1. β-Ga2O3 in C2/m, F on O's site next to Zn on Ga's site: HSE Eb (positive means attraction) for (F_O–Zn_Ga)^{+1} formed from F_O^{+1} + Zn_Ga^{0} 0.44 eV, Eb (positive means attraction) for (F_O–Zn_Ga)^{0} formed from F_O^{+1} + Zn_Ga^{-1} 0.88 eV
2. AgBi4F13 in I-4, F vacancy defect, Wyckoff position 8g (0.07, 0.36, 0.89): DD-RSH-CAM (remark: further charges may be stable) (+1/-1) transition level above the valence band 5.46 eV, (+1/-1) transition level below the conduction band 2.52 eV
3. C20H12Cd3N14S6 in P-1: r2SCAN+rVV10 layer height h from lowest to highest nucleus 4.65 Å, layer-to-layer distance in the crystal 5.42 Å, minimum interatomic separation between neighbouring layers 2.72 Å
4. B2Ba4N4O in Cmce, B vacancy defect: r2SCAN with HSE06 band edges no. of unpaired e⁻ (charge +3) 0.00, no. of unpaired e⁻ (charge +2) 1, no. of unpaired e⁻ (charge +1) 2, no. of unpaired e⁻ (charge 0) 1, no. of unpaired e⁻ (charge -1) 0.00, no. of unpaired e⁻ (charge -3) 0.00
5. FeNiMnAl in I4/mmm, disordered solid solution: r²SCAN average Ni–Al nearest-neighbor distance 2.51 Å
6. wurtzite GaN in P63mc, As on N's site next to B on Ga's site: HSE (remark: As_N–B_Ga(+4) may not be converged; shallow levels aren't counted) max. stable charge state 4 e
7. Fe2TiO5 in C2/c, (100) surface, ending in O over Fe, O and TiO, from the bulk band edges: r2SCAN+U E_vac − E_VBM 6.87 eV
8. (0001)-oriented Pt3Ru2 surface in R-3m, Pt-terminated, with Ru beneath: r²SCAN work function 5.31 eV